Computed values

| Crystal | Space group | Method | Remark | Result |
|---|---|---|---|---|
| TaV6 | I4/mmm, tetragonal | HISS | doubtful: it relaxed to a cell whose proportions differ from the given one's by over 8% | calculated Eg 0.00 eV |
| LuPt7 | Fm-3m, cubic | r2SCAN | - | volume per atom 16.0 Å^3/atom |
| MgYRh2Ge2 | P-3m1, trigonal | HSE06 | - | E_f -0.94 eV per atom |
| Sb2S2Se | Immm | PBEsol | - | E_f -0.21 eV per atom |